Calculated properties

According to PBEsol, Hf2CrN3(001) surface [Immm] (film thickness 9.2 Å) has a surface energy of 2.95 J/m².

At the LDA level, the (101) surface of Ru2IrCuAl2 [P4/mmm] (8.4 Å film) (remark: doubtful: it includes the strain energy of another functional's geometry) shows a surface energy of 2.79 J/m².

According to BEEF-vdW, V2Pt3Zn(110) surface [P4/mmm] (film thickness 5.8 Å) (remark: doubtful: it includes the strain energy of another functional's geometry) has a surface energy of 2.14 J/m².

At the HSE12s level, the (10-11) surface of Pt2Ag3 [R-3m] (9.6 Å film) (remark: doubtful: it includes the strain energy of another functional's geometry) shows a surface energy of 1.26 J/m².

According to HSE06, ScWN3(001) surface [P2_1/m] (film thickness 15.0 Å) has a surface energy of 1.04 J/m².

According to vdW-DF-cx, Li3ClI2(100) surface [Imm2] (film thickness 8.6 Å) (remark: doubtful: it includes the strain energy of another functional's geometry) has a surface energy of 0.24 J/m².

According to MACE-MPA-0+D3(BJ) (machine-learned potential), BaIrAlO6(11-20) surface [P312] (film thickness 10.1 Å) has a surface energy of 0.90 J/m².

According to PBEsol, RbCuTe3(001) surface [C2/c] (film thickness 7.7 Å) has a surface energy of 0.21 J/m².

According to r²SCAN+SOC, Mg6RhAg(100) surface [I4/mmm] (film thickness 11.4 Å) (remark: doubtful: it includes the strain energy of another functional's geometry) has a surface energy of 0.99 J/m².

According to SG4, ScNi5Al4(110) surface [P4/mmm] (film thickness 4.1 Å) (remark: doubtful: it includes the strain energy of another functional's geometry) has a surface energy of 1.76 J/m².

At the PET-OMAD-S (machine-learned potential) level, the (100) surface of TaWAu [P4/nmm] (6.6 Å film) shows a surface energy of 2.77 J/m².

At the HISS level, BeP2(001) surface [C2/c] (film thickness 11.2 Å) shows a surface energy of 1.59 J/m².

According to GAM, the (110) surface of Mg3HfNi4 [P4/mmm] (4.3 Å film) (remark: doubtful: it includes the strain energy of another functional's geometry) has a surface energy of 1.59 J/m².

At the r²SCAN level, the (11-20) surface of Li2UN2 [P-3m1] (3.4 Å film) (remark: doubtful: it includes the strain energy of another functional's geometry) shows a surface energy of 1.03 J/m².

At the HSE06 level, the (11-20) surface of Fe5Si [P-3m1] (3.9 Å film) (remark: doubtful: it includes the strain energy of another functional's geometry) shows a surface energy of 1.93 J/m².

At the HISS level, ordered Hf0.8Zr0.2Co(110) surface [P4/mmm] (film thickness 8.8 Å) (remark: doubtful: it includes the strain energy of another functional's geometry) shows a surface energy of 2.41 J/m².